Calculated properties

At the DFT-HSE06 level, Ca₂TeF₂ (space group P-3m1) (remark: doubtful) shows a hole effective mass (harmonic mean over directions) of 0.571 m0. At the DFT-r2SCAN level, Ba2CdBi2 (space group Cmc21) shows a hole effective mass (harmonic mean over directions) of 0.161 m0. When unstrained ZnSe (zincblende, F-43m) is measured, the hole mass is 0.6 m_e (300 K). According to GLLB-SC, wurtzite ZnSe (space group P63mc) (-2.25% uniaxial strain along [1-100]) has a hole effective mass (harmonic mean over directions) of 0.342 m0. According to mBEEF, SrSiTaVO₈ (space group P3) (remark: doubtful) has a hole effective mass (harmonic mean over directions) of 2.154 m0. According to HSE12, C₁₂H₁₀Cl₂HgN₂O₄ (space group P-1) (under an applied pressure of 0.5 GPa) (remark: doubtful) has a hole effective mass (harmonic mean over directions) of 1.726 m0. According to mTASK, cubic perovskite NaTaO₃ (remark: doubtful) has a hole effective mass (harmonic mean over directions) of 1.536 m0. At the DFT-PBEsol level, K2LiAgPbO4 (space group Cm) (on the lattice of K2NaLiPbO4) (remark: doubtful: the gap is so narrow that the bands may be inverted) shows a hole effective mass (harmonic mean over directions) of 4.665 m0. At the DFT-r2SCAN level, Ag₃BiGa₂Se₆ (space group I-4) (remark: doubtful) shows a hole effective mass (harmonic mean over directions) of 1.030 m0. According to DFT-HSE06, β-cristobalite SiO₂ (space group I-42d) ((100) in-plane biaxial strain of -1.2%) (remark: doubtful: two programs disagree under PBEsol) has a hole effective mass (harmonic mean over directions) of 2.822 m0. At the DFT-r2SCAN level, Ca₄SnTe₅ (space group I4/mmm) (under an applied pressure of 3 GPa) shows a hole effective mass (harmonic mean over directions) of 0.084 m0. At the TASK level, Be₂HgZn₂Te₅ (space group I-4m2) shows a hole effective mass (harmonic mean over directions) of 0.304 m0. According to GAM, AgZnAlSe3 (space group Cm) (Cm order with 57% unlike pairs) has a hole effective mass (harmonic mean over directions) of 0.993 m0. At the DFT-PBEsol level, RbAlHf₂O₆ (space group P4/mmm) (remark: doubtful) shows a hole effective mass (harmonic mean over directions) of 2.513 m0. At the rVV10 level, SnF₄ (space group C2/c) (under an applied pressure of 4 GPa) (remark: doubtful) shows a hole effective mass (harmonic mean over directions) of 2.592 m0. At the DFT-r2SCAN level, Sc₂Ga₄AlInO₁₂ (space group C2) (-1% [100] uniaxial strain) (remark: doubtful) shows a hole effective mass (harmonic mean over directions) of 2.405 m0. According to DFT-r2SCAN, palmierite-type K₂PbMo₂O₈ (with the lattice vectors of Tl₂PbMo₂O₈) has a hole effective mass (harmonic mean over directions) of 1.223 m0.